First-principles data

PBEsol ΔSCF on HSE06 geometries predicts that a C atom (bonded to 1 C at 1.46 Å and 3 Si at 1.89 to 1.91 Å; bonded to the added C; 0.3 Å into the 4H-SiC from the interface) at interstitial C (charge -1; spin moment 1 μB; 1.1 Å into the amorphous SiO2 from the interface) in a stack of SiO2 on a 4H-SiC(1-100) substrate (remark: atoms' shifts narrowly missed their lab check; one small model of the interface; the mean of any spin-split line; includes a wider rearrangement of the stack; atoms move off their sites) has a core-level C 1s binding-energy shift (relative to the mean line inside the 4H-SiC without the defect) of 0.40 eV. HSE06 hybrid DFT gives Sc_Hf in HfZrO4 (HZO) in Pc (polar orthorhombic phase, Hf and Zr in alternate (001) planes, charge 0, spin 1/2, about C1 symmetry, nucleus: Sc with 7 O at 2.11 to 2.32 Å, part of the defect, 2.16 Å from the atom with the most spin) (remark: transition-metal guests' couplings missed their lab check; a lower, rearranged state exists) a principal ⁴⁵Sc hyperfine value (smallest in size) of -14.3 MHz, a principal ⁴⁵Sc hyperfine value (middle in size) of -14.6 MHz, a principal ⁴⁵Sc hyperfine value (largest in size) of -15.3 MHz and a core-polarization part of the isotropic ⁴⁵Sc hyperfine coupling of 1.47 MHz.